{"formula": "N on O's site in amorphous In-Zn oxide (In:Zn = 1:5)", "case": "at an O site originally bonded to Zn at 2.00 Å, Zn at 2.11 Å, In at 2.15 Å, In at 2.21 Å", "xc": "r²SCAN", "remark": "a learned potential made the glass; not checked against measurements, and a related check on crystals missed; one site in one model", "transition level above valence band (+1/-1) [eV]": 0.83}
{"formula": "hcp Pb", "xc": "TASK", "remark": "not checked against measurements; the lattice has imaginary phonons at 295 K in one or more functionals", "product ρλ of resistivity and mean free path (constant mean free path, along a) [×10⁻¹⁶ Ω m²]": 9.10, "product ρλ of resistivity and mean free path (constant mean free path, along c) [×10⁻¹⁶ Ω m²]": 7.93, "product ρλ of resistivity and mean free path (constant mean free path, averaged over directions) [×10⁻¹⁶ Ω m²]": 8.68}
{"formula": "monoclinic HfO2", "sg": "P2_1/c, #14", "case": "N-Sn pair (N_i–Sn_Hf), charge 0, at a 3-fold site of O, C1 symmetry, local vibrational mode: the only one, mainly a stretch of O-N", "xc": "HSE06 at r2SCAN's lattice", "remark": "its lab check passed, but had no case like this", "harmonic wavenumber [cm-1]": 1273}
{"formula": "Ga dangling bond back-bonded to three N atoms near the interface of SiO2 on the polar faces of GaN", "case": "0.7 Å into the GaN from interface 1, the Ga face, (0001), of GaN against SiO2, total charge 0, reaction: among the atoms of Ga• + HCl, a step that breaks O-H and forms Ga-Cl", "xc": "r²SCAN", "remark": "one path at one site in one model; a more direct path may be much lower; a doubtful saddle; no saddle lies above both ends; not checked against measurements", "forward barrier [eV]": 0.89}
{"formula": "CuAu-ordered Ga0.5Al0.5As", "sg": "P-4m2, #115", "case": "substitutional Zr impurity at the Al site (Zr_Al), ordered alloy, chemical potentials referenced to the elemental phases", "xc": "rev-vdW-DF2 with HSE06 band edges", "remark": "not checked against measurements", "formation energy with Fermi level in mid gap [eV]": 1.10, "most stable charge with Fermi level in mid gap [e]": 1}
{"formula": "aqueous GeH2(OH)-SnH3 + HF2⁻ reaction (Ge–Sn cleavage, GeSn cluster model)", "case": "adduct-free direct pathway, 1 M etchant, 3 added explicit waters", "xc": "LC-ωPBE-D3(BJ)/SMD//B3LYP-D4", "remark": "this method missed its lab check; no saddle was found, so a constrained structure stands in for it", "Gibbs energy of the first transition state relative to the separated reactants (Ge-F forms and Ge-Sn breaks, 25 °C) [kJ/mol]": 121.2}
{"formula": "Ga in place of one Pt atom 4.0 Å below the Si-terminated PtSi(011) surface", "case": "axes b < a < c", "xc": "r2SCAN+rVV10 on rescaled rev-vdW-DF2 geometries", "remark": "the same calculation in rev-vdW-DF2 missed its lab check on pure metals", "substitution energy (Ga taken from gaseous GaH3 minus 3/2 H2, Pt returned to solid Pt) [eV]": 1.22}
{"formula": "hydroxylated α-phase Al2O3(0001) with 15.3 bridging OH per nm², after adsorbing 5.8 HF per nm²", "case": "removal of one surface atom as H2O(g), periodic surface cell, 1.37 nm² in area", "xc": "r2SCAN+rVV10", "remark": "not checked against measurements; a rebuilt layer, which a real surface needn't reach; an upper bound", "removal energy (at the easiest site found, with any ligands taken from the surface) [eV]": 0.85}
{"formula": "amorphous In-Ga oxide (In:Ga = 1:1)", "case": "O atom (neighbours Ga at 1.89 Å (which has 5 O), In at 2.02 Å (6 O), In at 2.19 Å (5 O)), defect-free, quenched sample 1", "xc": "r²SCAN", "remark": "not checked against measurements; a learned potential made the glass", "initial-state O 1s binding-energy shift (relative to its element's mean in the defect-free film) [eV]": -0.53}
{"formula": "hexafluorobutadiene adsorbed on 4H-SiC(0001), with one OH on each top Si atom", "case": "1.02 intact molecules per nm²", "xc": "r2SCAN+rVV10", "remark": "an idealized termination", "net Bader charge on the adsorbate [e]": -0.01, "vacuum level shift on adsorption [eV]": 0.04}
{"formula": "S_Si at the (113) twin boundary in C54 TiSi2", "case": "one solute per 0.72 nm² of boundary, lattice parameters ordered a < b < c", "xc": "r²SCAN", "remark": "not checked against measurements", "segregation energy from a substitutional site in bulk TiSi2 (negative if bound) (most stable site) [eV]": -0.32}
{"formula": "amorphous InGaZnO_x (In/Ga/Zn molar ratio 2/1/1)", "case": "Ga atom (bonded to 4 O; 3.44 Å from the defect) at interstitial H (charge -1; as H on metal; nearest metals In at 1.9 Å, In at 1.9 Å, In at 2.9 Å, Zn at 3.3 Å and Ga at 3.4 Å)", "xc": "r²SCAN", "remark": "such values missed their lab check; a learned potential made the glass; usually not the lowest form at this charge", "quadrupole coupling C_Q of ⁷¹Ga [MHz]": 16.0, "field-gradient asymmetry η": 0.70}
{"formula": "rhombohedral Bi2Te3", "sg": "R-3m", "case": "interstitial Cr", "xc": "HSE", "remark": "a lower state may be missing; this method missed its lab check on levels", "emission width at 300 K (hole capture at charge +1) [eV]": 0.22}
{"formula": "H_i defect in amorphous In-Ga-Zn oxide, cation ratio In:Ga:Zn = 2:1:3", "case": "in charge state +1, bonded as H–O(Zn)3 with O–Zn distances 1.99, 2.13, 2.16 Å, next O 1.83 Å from H", "xc": "r²SCAN", "remark": "a learned potential made the glass; this method's wavenumbers just missed their lab check", "harmonic O-H stretch wavenumber [cm-1]": 3308, "O-H bond length [Å]": 0.987, "Bader charge of H [e]": 0.59}
{"formula": "α-quartz SiO2", "sg": "P3221", "case": "Pd on Si's site, net spin 1 μB at charge -1 and 0 μB at charge -2, in a metastable form at charge -2", "xc": "r²SCAN", "remark": "a lower electronic state was found; one vibration describes it poorly; a lower state was found; such values missed their lab check", "Huang Rhys factor (charge -1, from the geometry of charge -2)": 56, "effective phonon energy (charge -1, along the -1/-2 configuration coordinate) [meV]": 17, "Huang Rhys factor (charge -2, from the geometry of charge -1)": 44, "effective phonon energy (charge -2, along the -1/-2 configuration coordinate) [meV]": 21, "emission width at 0 K (hole capture at charge -2) [eV]": 0.51}
{"formula": "the gas-phase protolysis Ni(CH2CHCH2)Cp + HCOOH → Ni(CH2CHCH2)(HCOO) + CpH", "xc": "r2SCAN-D4//ωB97X-D3(BJ)", "remark": "the same calculation in ωB97M-V missed its lab check on activation energies; part of the path wasn't followed, so the barrier may be higher", "activation enthalpy at 298 K (from separated reactants, singlet path) [kJ/mol]": 40.4}
{"formula": "orthorhombic ZrO2", "sg": "Pca2_1, #29", "case": "substitutional Ni impurity at the Zr site (Ni_Zr)", "xc": "r2SCAN with HSE06 band edges", "remark": "less sure for a partly filled d or f shell; an unsure finite-size correction; the host's gap may be too narrow; this method missed its lab check", "transition level above valence band (-2/-4) [eV]": 4.87, "transition level below conduction band (-2/-4) [eV]": 0.63}
{"formula": "one titanium atom on free-standing monolayer 1H-MoTe2 with oxygen in place of one tellurium of the upper face", "case": "at the site where it settles coming from above, 63 atoms per repeat unit of the sheet", "xc": "r2SCAN+rVV10", "highest filled level relative to the vacuum (on the atom's side) [eV]": -4.79, "lowest empty level relative to the vacuum (on the atom's side) [eV]": -4.39}
{"formula": "amorphous phase of AlN", "case": "reaction Al-N + H2 → Al-H + H-N of one molecule with one Al-N bond, at one 2.06 Å bond picked as typical, with the attacked Al bonded to 4 N, and the leaving N to 5 Al at angles of 90°, 96°, 110° and 154° to the bond, in the product", "xc": "r2SCAN+rVV10", "remark": "a learned potential made the glass; other bonds change too; the molecule falls apart with no barrier", "Bader charge of the attacked Al [e]": 2.35, "Bader charge of the leaving N [e]": -2.01, "Bader charge of the molecule's attacking H [e]": -0.78, "Bader charge of the transferred H [e]": 0.36}
{"formula": "a Si dangling bond (backed by three O) near the interface of SiO2 on Si(001) (model 3)", "case": "3.6 Å into the amorphous SiO2 from interface 2, total charge 0, reaction: Si• + HCl → Si-Cl + H", "xc": "r²SCAN", "remark": "one path at one site in one model; the released atom ends up bonded, not free; only H's modes are counted, with one too many at the saddle; not checked against measurements", "zero-point correction to the forward barrier (with hydrogen) [eV]": 0.057, "zero-point correction to the forward barrier (with deuterium) [eV]": 0.040, "zero-point correction to the reverse barrier (with hydrogen) [eV]": -0.052, "zero-point correction to the reverse barrier (with deuterium) [eV]": -0.037, "zero-point correction to the reaction energy (with hydrogen) [eV]": 0.109, "zero-point correction to the reaction energy (with deuterium) [eV]": 0.077}
{"formula": "an N dangling bond (backed by three Ga) near the interface of Al2O3 on GaN(0001)", "case": "1.1 Å into the GaN from interface 2, the N face, (000-1), of GaN against Al2O3, total charge 0, reaction: N-H + H′2 → N-H′ + HH′", "xc": "HSE", "remark": "one path at one site in one model; not checked against measurements", "forward barrier [eV]": 1.89, "reverse barrier [eV]": 1.89, "reaction energy (final less initial state) [eV]": 0.00}
{"formula": "gas-phase dissociation Nb(NtBu)H3 → NbH3 + NtBu", "xc": "B2GP-PLYP-D3(BJ)//ωB97X-D3(BJ)", "remark": "not checked against measurements; a structure keeps a stray imaginary mode", "bond dissociation energy at 0 K [eV]": 6.40}
{"formula": "O-adsorbed Al(100) (θ = 12.6 O/nm², initially adsorbate-free surface)", "case": "periodic surface cell, 1.27 nm² in area", "xc": "r2SCAN+rVV10", "remark": "a rebuilt layer, which a real surface needn't reach; from a provisional projection", "mean O-Al ICOHP (added O bonded to 3 Al) [eV]": -5.40, "mean O-Al bond order ICOBI (added O bonded to 3 Al)": 0.53}
{"formula": "GaN", "case": "substitutional Si impurity at the N site (Si_N), spin state with total moment 0 μB for defect charge +3 and 1 μB for defect charge +2", "xc": "r²SCAN", "remark": "it has rearranged away from the named sites; one charge is never the lowest (negative U); the same atoms are lower as another defect; such values missed their lab check", "emission width at 0 K (electron capture at charge +3) [eV]": 0.36}
{"formula": "the reactant complex of the gas-phase ligand exchange AlH(CH3)2 + SiH2I2 → Al(CH3)2I + SiH3I", "case": "singlet", "xc": "ωB97X-D3(BJ)", "Si-H distance (bond that the reaction forms) [Å]": 2.57, "Si-H Mayer bond order (bond that the reaction forms)": 0.10}
{"formula": "TiHCl adsorbate on the N/Ti-terminated TiN(100) facet", "xc": "rev-vdW-DF2", "net Bader charge on the adsorbate [e]": -0.15, "work function change on adsorption (one adsorbate per 1.07 nm²) [eV]": 0.45, "highest harmonic wavenumber of the adsorbate [cm-1]": 1348}
{"formula": "amorphous InGaZnO_x (In/Ga/Zn molar ratio 1/3/2)", "case": "Zn atom (bonded to 4 O; to 5 O without the defect; 2.28 Å from the defect) at an O vacancy (charge 0; the missing O was bonded to 1 In, 1 Ga and 2 Zn; nearest metals Ga at 1.5 Å, Zn at 1.5 Å, Zn at 2.3 Å, In at 2.7 Å and Ga at 3.4 Å)", "xc": "LAK on r2SCAN geometries", "remark": "such values missed their lab check; a learned potential made the glass", "quadrupole coupling C_Q of ⁶⁷Zn [MHz]": 27.9}
{"formula": "dissociation of SiCl2N(C(CH3)(NCH3))(CH3)* into SiClN(C(CH3)(NCH3))(CH3)* and Cl* on Si-terminated NiSi2(111)", "xc": "rev-vdW-DF2", "remark": "not checked against measurements", "reaction energy (each species adsorbed separately) [eV]": -0.24}
{"formula": "interfacial B in the Rh(111)/N-TiN(111) coincidence interface (N-terminated TiN)", "case": "solute coverage 1 atom per 1.00 nm², 16:13 coincidence cell, 13.9° rotation, TiN strained -0.4% and -0.4%", "xc": "GGA-PBEsol", "remark": "the same calculation in r2SCAN missed its lab check; an idealized interface, with no sites tried inside the TiN", "Rice-Wang change in the work of separation per solute atom (negative if embrittling) (solute on the TiN fracture surface) [eV]": -2.04}
{"formula": "Si40C44H60 model of a-SiC:H at 42 at% H", "case": "reaction Si-CH3 + H2 → Si-H + CH4 of one molecule with one Si-CH3 bond, site-averaged over 3 representative bonds", "xc": "rev-vdW-DF2 on r2SCAN+rVV10 geometries", "remark": "the same calculation in r2SCAN+rVV10 missed its lab check on reaction energies; the glass is a bond-switching model", "reaction energy (from the free gas and the empty glass, with the by-product removed to the gas, negative if favourable) [eV]": -0.18}
{"formula": "Mo", "sg": "Im-3m", "case": "(312) surface, unreconstructed, vicinal to (211)", "xc": "GGA-PBEsol", "remark": "not checked against measurements", "surface energy [J/m²]": 3.38, "measured": "Mo (Im-3m): mean surface energy 1.96 J/m² (solid-vapor, at the melting point)"}
{"formula": "amorphous Ga-Zn oxide (Ga:Zn = 1:5)", "case": "Zn atom (with a share of the trapped electrons; neighbours O at 1.95 and 2.11 Å; H at 2.01 Å; nearest metal Ga at 2.39 Å; 1.44 Å from the defect) at an O vacancy holding one H (charge -1; as H on metal; the missing O was bonded to 1 Ga and 3 Zn; nearest metals Zn at 1.4 Å, Zn at 1.9 Å, Zn at 2.0 Å, Ga at 2.3 Å and Zn at 3.3 Å)", "xc": "r2SCAN ΔSCF", "remark": "not checked against measurements; a learned potential made the glass; it may ionize in a larger cell; metals trap two of the electrons, and in HSE06 such forms are almost never as stable as charge +1; without the cell's charged background, about 0.2 eV higher per unit of positive charge", "core-level Zn 2p binding-energy shift (relative to its element's mean in the defect-free film) [eV]": 0.18}